Calculated properties

With detailed balance with unit sticking on r2SCAN+rVV10//rev-vdW-DF2, we obtain for HMe-amd adsorbed on Al/Ni-terminated NiAl(110) (HMe-amd: N,N'-dimethylacetamidine) (remark: the same calculation in rev-vdW-DF2 missed its lab check on binding energies) a log10 of the desorption rate constant in s⁻¹ (200 °C) of 3.9, a log10 of the desorption rate constant in s⁻¹ (300 °C) of 6.7 and a log10 of the desorption rate constant in s⁻¹ (400 °C) of 8.7.

With RPBE//PBE0-D3(BJ), we obtain for the gas-phase reaction Al(MeCp)(CH3)2 → Al(CH3)2 + MeCp (remark: not checked against measurements) a reaction enthalpy at 298 K of 257.3 kJ/mol.

With HISS, we obtain for H interstitial in amorphous In-Ga-O (In:Ga = 3:1) (180-atom cell, configuration 6, Fermi energy at the conduction band edge, ½H$_2$ reference) (remark: a learned potential made the glass; not checked against measurements) a formation energy at the most stable site (charge +1) of -0.60 eV and a formation energy at the most stable site (charge -1, counting only the hydride at -1) of 0.34 eV.

With rev-vdW-DF2//r2SCAN+rVV10, we obtain for the reaction CH3* + H* → CH4(g) (recombinative desorption) at two neighbouring atoms of a step's edge (Si-CH3 and Ge-H) on otherwise H-saturated Si(001)(2×1) containing SB steps without rebonding (4.73 nm² supercell) (remark: r2SCAN+rVV10 missed its lab check on barriers; a spin crossing wasn't calculated; a state with two lone dangling bonds may have a lower, spin-polarized form; its electronic state is in doubt) a reverse barrier (from the adsorbed products) of 0.99 eV.

Calculations on wurtzite AlN with Ca on 4.17% of the cation sites and Hf on 4.17% of the cation sites (stress-free, one quasi-random Al44Ca2Hf2N48 cell) with DFT (r2SCAN) (remark: the same calculation in r2SCAN+rVV10 missed its lab check) yield an optical permittivity perpendicular to c of 4.37 and an optical permittivity along c of 4.58.

Calculations on a Ga atom (neighbours O at 1.84, 1.86, 1.91 and 1.94 Å; nearest metal Ga at 2.81 Å; 4.01 Å from the defect) at an O vacancy holding two H (charge +1; as H2; the missing O was bonded to 1 Ga and 2 Zn; nearest metals Ga at 1.8 Å, Zn at 2.6 Å, Zn at 2.8 Å, In at 3.1 Å and Ga at 3.7 Å) in amorphous InGaZnO4 of low density (4.75 g/cm³) with HSE06 on r2SCAN geometries (remark: a learned potential made the glass; the structure isn't a minimum in HSE06; this form is never the stable one in HSE06) yield a net s spin on the atom (in its PAW sphere) of 0.002 electrons, a net p spin on the atom (in its PAW sphere) of -0.001 electrons and a net d spin on the atom (in its PAW sphere) of 0.002 electrons.

Calculations on rocksalt GaN co-doped with 4.17% Zn on the cation sublattice and 4.17% O on the anion sublattice (no applied stress, one SQS realization with cell contents Ga$_{46}$Zn$_2$N$_{46}$O$_2$) with r2SCAN+rVV10 yield an effective coordination number of Ga of 6.0, a mean bond length of Ga of 2.103 Å, an effective coordination number of Zn of 6.0, a mean bond length of Zn of 2.169 Å, an effective coordination number of N of 6.0 and a mean bond length of N of 2.103 Å.

Calculations on the reaction Si-O + HF → Si-F + H-O of one molecule with one Si-O bond in amorphous Si$_2$N$_2$O network (one bond selected for low E$_{TS}$, r = 1.63 Å, θ(Si–O–Si) = 122°, nearest neighbors of attacked Si: 3 O and 1 N, of leaving O: 2 Si) with PBE0-D3(BJ) on r2SCAN+rVV10 geometries (remark: not checked against measurements; a learned potential made the glass) yield an energy of the molecule beside the bond before it reacts (relative to the free gas and the empty glass) of -0.48 eV.

With ωB97M-V without VV10//ωB97X-D3(BJ), we obtain for gaseous Zn(vinyl)2 (name: divinylzinc) (remark: not checked against measurements) a mean static electronic polarizability of 11.3 Å³.

Calculations on substitutional Al at the Hf site in amorphous HfO$_2$ between two Pt(111) electrodes (N = 9.9×10¹³ cm⁻², a-HfO$_2$ site coordinated to 6 O, 3.1 Å from the electrode's outermost plane at interface 1) with DFT-PBEsol (remark: one site in one model; not checked against measurements) yield a formation energy at the electrode's Fermi level (against fcc Al and hcp Hf) of 2.25 eV.

With hybrid DFT (HSE06), we obtain for a Cu$_{\mathrm{Si}}$ center in diamond cubic silicon [Fd-3m] (lowest-energy structure taken separately for each charge) (remark: the spin is unsure) a transition level above the valence band top at a hydrostatic volume change of -1.5% (0/-1) of 0.456 eV, a transition level above the valence band top at a hydrostatic volume change of +1.5% (0/-1) of 0.471 eV, a transition level above the valence band top at -2% biaxial strain in the (001) plane in the most favourable orientation (0/-1) of 0.487 eV, a transition level above the valence band top at +2% biaxial strain in the (001) plane in the most favourable orientation (0/-1) of 0.241 eV and a transition level above the valence band top at -1% strain under uniaxial stress along [110] in the most favourable orientation (0/-1) of 0.446 eV.

With DFT (r2SCAN), we obtain for an O vacancy near the interface of SiO2 on Si0.75Ge0.25(001) strained to Si (4.5 Å into the amorphous SiO2 from interface 2, at a site bonded to 2 Si, Fermi level at the VBM of Si0.75Ge0.25, against O2 molecules) (remark: one site in one model; not converged with the cell's size; not checked against measurements) a formation energy (charge +2) of 8.63 eV.

With hybrid DFT (HSE06), we obtain for a dangling bond of N3≡Ga• type near the SiO$_2$ interface with both polar faces of Al$_{0.25}$Ga$_{0.75}$N (0.6 Å into the Al0.25Ga0.75N from interface 1, the metal face, (0001), of Al0.25Ga0.75N against SiO2, total charge 0, reaction: Ga• + H2O → Ga-OH + H) (remark: one path at one site in one model; the released atom ends up bonded, not free; an end point may not be fully relaxed; may include a change elsewhere in the stack; the reactants have a lower arrangement; not checked against measurements) an energy of the initial state relative to the neutral dangling bond alone and H2O in the gas of -1.32 eV.

With DFT (r2SCAN), we obtain for a Zn atom (bonded to 4 O at 1.91 to 2.04 Å) (the higher in coupling of 2 such) in amorphous phase of In-Ga-Zn-O with 1:1:4 cation stoichiometry (no defects, quench #3) (remark: such values missed their lab check; a learned potential made the glass) a quadrupole coupling C_Q of ⁶⁷Zn of 19.6 MHz and a field-gradient asymmetry η of 0.38.

Calculations on an In atom (neighbours O at 2.10, 2.11, 2.16, 2.16 and 2.20 Å; nearest metal In at 3.02 Å; 2.45 Å from the defect) at an O vacancy (charge +1; the missing O was bonded to 3 In and 1 Zn; nearest metals Zn at 2.0 Å, In at 2.1 Å, In at 2.5 Å, In at 3.0 Å and Zn at 3.6 Å) in amorphous In-Ga-Zn oxide (In:Ga:Zn = 4:2:3) with DFT (r2SCAN) (remark: not checked against measurements; a learned potential made the glass; it may ionize in a larger cell; this method's Ga and In couplings were 30 to 70% too small in two measured radicals; the isotropic part lacks core polarization; this form is never the stable one in HSE06) yield an isotropic ¹¹⁵In hyperfine coupling of 202 MHz, a principal ¹¹⁵In hyperfine value (smallest in size) of 194 MHz, a principal ¹¹⁵In hyperfine value (middle in size) of 195 MHz and a principal ¹¹⁵In hyperfine value (largest in size) of 216 MHz.

With r2SCAN+rVV10, we obtain for w-GaN:B with B at 2.08% of cation sites (fully relaxed, one Ga$_{47}$BN$_{48}$ SQS, lowest unconstrained polarization switching pathway found for 48 f.u.) a volume per cation site (at the transition state) of 22.90 Å³, a c/a ratio (at the transition state) of 1.649 and a calculated band gap (at the transition state) of 2.26 eV.

Calculations on CaCu5-type SrPt$_5$ (at the r2SCAN equilibrium geometry) with LAK yield a ballistic conductance per area (across the (0001) plane) of 0.658 ×10¹⁵ S/m², a ballistic conductance per area (across the (10-10) plane) of 0.475 ×10¹⁵ S/m², a ballistic conductance per area (across the (11-20) plane) of 0.485 ×10¹⁵ S/m² and a ballistic conductance per area (across the (10-11) plane) of 0.643 ×10¹⁵ S/m².

Calculations on AlH(CH$_3$)Br on the γ-TiAl(110) surface terminated by Al with rev-vdW-DF2 (remark: some starts fell apart, so it may be short-lived) yield a zero-point energy change on adsorption of 0.03 eV, a net Bader charge on the adsorbate of -1.01 e, a work function change on adsorption (one adsorbate per 1.37 nm²) of 0.29 eV and a highest harmonic wavenumber of the adsorbate of 3005 cm-1.

With ωB97X-D3(BJ), we obtain for gaseous Hf(MeCp)Me⁺ (doublet, cation of: methyl(methylcyclopentadienyl)hafnium) a zero-point energy of 3.996 eV.

With transition-state theory on rev-vdW-DF2//r2SCAN+rVV10, we obtain for the reaction MoF6 → MoF5* + F* at a full inhibitor layer of bis(dimethylamino)dimethylsilane (bound by SiMe2(NMe2)2 + H* → SiC4H12N* + C2H7N; 1.8 per nm²) on amorphous Al$_2$O$_3$ surface bearing 7.2 OH groups per nm² (1.11 nm² supercell, gas pressure 10 Pa) (remark: not checked against measurements; from a constrained structure, not a true saddle; in the adsorbed product the ligand only bridges to the surface; one patch of a glass that a learned potential made; other bonds change too; the slab has a lower form; the top may be a constrained point on the way into the layer; with estimated vibrations) a log10 of the reverse rate constant in s⁻¹ (400 °C) of 0.3.

With DFT (r2SCAN), we obtain for the Σ29 (423)[11-2] symmetric tilt grain boundary in CsCl-type RuAl (remark: not checked against measurements) a work of separation of 4.03 J/m².

With RPBE//rev-vdW-DF2, we obtain for the reaction AlH3* + CuCl* → AlH3Cl* + Cu* on Al-terminated θ-CuAl2(001) (remark: the saddle is only one stage's, and another may be higher; DFT didn't follow the whole path) an activation barrier from the separately adsorbed reactants of 0.50 eV.

Calculations on the V$_{\mathrm{Si}}$–F$_{\mathrm{i}}$ complex in 4H-silicon carbide [P6$_3$mc] (4H polytype, charge 0, spin 3/2, on the hexagonal site of Si, about Cs symmetry, nucleus: C with 3 Si at 1.83 to 1.84 Å, with the most spin, mean of 3 alike) with r2SCAN on HSE06 geometries (remark: a state with opposed spins is lower; not HSE06's ground state; in a test radical the isotropic part was over 25% off the all-electron value) yield an isotropic ¹³C hyperfine coupling a of 52.6 MHz and an axial ¹³C hyperfine coupling b (A∥ = a + 2b) of 22.6 MHz.

With ωB97X-D3(BJ), we obtain for gaseous ZrCl3(NHMe)⁺ (doublet, cation of: trichloro(methylamido)zirconium) a Zr-Cl distance (center to ligand) of 2.280 Å, a Zr-N distance of 2.230 Å, a smallest Cl-Zr-Cl angle of 114 degrees, a largest Cl-Zr-Cl angle of 116 degrees, a smallest Cl-Zr-N angle of 101 degrees and a largest Cl-Zr-N angle of 105 degrees.